Within PET-MAD-S 1.6 (machine-learned potential), Sc₃YAlN₅ (R3m) (remark: without LO-TO splitting) is found to have a top optical phonon of 697 cm-1.
FePd₃ (Pmmm) was studied in WC (remark: without LO-TO splitting), where its top optical phonon equals 221 cm-1.